Calculated properties

HSE06 gives 6.25 cat.% La-doped tetragonal HfO2 (P42/nmc) with 1.56% compensating plus 1.56% uncompensated vacancies on the O sites (0 GPa, Hf30La2O62 quasirandom supercell, single configuration) (remark: not checked against measurements; the tetragonal cell is distorted, and is tetragonal only on average) a calculated bandgap (counting any defect levels) of 2.37 eV.

PBEsol predicts that MgCu2-type BaPd2 (r2SCAN-relaxed structure) has a ⟨v_F⟩ of 4.44 ×10⁵ m/s.

transition-state theory on ωB97M-V//r2SCAN+rVV10 predicts that the reaction C2H7ClNSi* + H* → C2H8ClNSi at a full inhibitor layer of dichlorodimethylsilane (bound by SiMe2Cl2 + H* → SiC2H6Cl* + HCl; 2.6 per nm²) on a-Si3N4 slab terminated by NH2 (4.3 nm⁻²) and NH (4.3 nm⁻²) (1.16 nm² surface unit cell) (remark: r2SCAN+rVV10 missed its lab check on layers' densities and losses; its edge-sharing tetrahedra may be unusually reactive; one patch of a glass that a learned potential made; the adsorbed product is no minimum; the loss may only thin the layer; the products lie above the transition state; the slab has a lower form) has a log10 of the site-normalised net rate (s⁻¹) at 150 °C, parallel reactions not considered of -24.4, a log10 of the site-normalised net rate (s⁻¹) at 250 °C, parallel reactions not considered of -16.1, a log10 of the site-normalised net rate (s⁻¹) at 350 °C, parallel reactions not considered of -10.4 and a log10 of the site-normalised net rate (s⁻¹) at 450 °C, parallel reactions not considered of -6.4.

PBEsol on r2SCAN geometries gives a primary knock-on nitrogen atom in hexagonal AlN [P6_3mc, hexagonal] (wurtzite (B4), 4-fold coordinated by Al, 192-atom box at 0 K, initial momentum tilted about 3° from [0001] and 69° from the bond vector toward a neighbor, with the Al atom 3.1 Å ahead lying 0.2 Å off the recoil axis, one simulation with 74 eV transferred to the struck atom) (remark: not checked against measurements) a highest potential energy of any trajectory frame, referenced to the ideal crystal of 50.48 eV.

r²SCAN predicts that titanium impurity atoms dissolved in orthorhombic MoN [Pnma, orthorhombic] (rich limits from the elemental reference phases or the onset of spontaneous vacancy formation, neglecting secondary compound phases) (remark: this method missed its lab check; the perfect host can distort, which makes this less sure; this route is in doubt) has a Q (V_Mo mechanism, equilibrium, Mo-rich, from the most stable site) of 3.60 eV and a N-rich equilibrium activation enthalpy of diffusion via V_Mo, with its most stable site as the zero of energy of 2.57 eV.

transition-state theory on RPBE//r2SCAN+rVV10 predicts that the etch step (*C)3SiF + HF(g) → (*C)2SiF2 + *CH (HF breaking the Si-C back bond) on 4H-SiC(0001) slab whose top-layer Si atoms are each capped with a single F (0.98 nm² supercell) (remark: r2SCAN+rVV10 missed its lab check on barriers; on the hexagonally stacked one of this polytype's two terraces) has a log10 of the forward rate per vacant site (s⁻¹) from the gas at a reactant partial pressure of 1 Torr and 25 °C of -52.0, a log10 of the forward rate per vacant site (s⁻¹) from the gas at a reactant partial pressure of 1 Torr and 250 °C of -28.7 and a log10 of the forward rate per vacant site (s⁻¹) from the gas at a reactant partial pressure of 1 Torr and 600 °C of -16.2.

PBE0-D3(BJ) gives the gas-phase reaction [Sr(OMe)2]2 → 2 Sr(OMe)2 (remark: not checked against measurements) a ΔH_diss(298 K) of 223.8 kJ mol⁻¹ and an entropy of reaction, ΔS_rxn (T = 298 K, P = 1 bar) of 182 J/(mol K).

LAK on r2SCAN geometries predicts that P6_3mc ZnO with a substitutional Hf_Zn concentration of 5.9×10²⁰ cm⁻³ (1.39% of Zn sites) (neutral dopants arranged periodically, fixed undoped r2SCAN cell, without spin-orbit interaction) (remark: the same calculation in HSE06 missed its lab check) has a ΔE_BM (pristine host, rigid-band model, equal electron density) of 1.319 eV, an optical effective mass m*_opt from rigidly filling the undoped host's conduction band with as many electrons of 0.469 m0 and an unscreened intraband plasma energy ħω_p of the dopant-free host with the Fermi level rigidly shifted to the same electron density of 1.86 eV.